## cubic BN in F-43m, Mg_B–C_N center, charge -1, C3v symmetry
RPBE at r²SCAN's lattice results
mean distance from C to 3 B neighbours (for the defect's C): 1.529 Å